Simulation summary

B3LYP-D4/C-PCM with no outer waters predicts that aqueous [VCl(H2O)5]²⁺ (octahedral, triplet) has a V-Cl distance of 2.290 Å, a shortest V–OH2 bond length of 1.999 Å and a longest V–O(aqua) distance of 2.106 Å. B3LYP-D4/C-PCM with no outer waters gives aqueous [VOCl(H2O)4]⁺ (distorted octahedral, doublet) a V-Cl distance of 2.321 Å, a V–O(oxo) bond distance of 1.579 Å, a shortest V–OH2 bond length of 2.058 Å and a longest V–O(aqua) distance of 2.301 Å.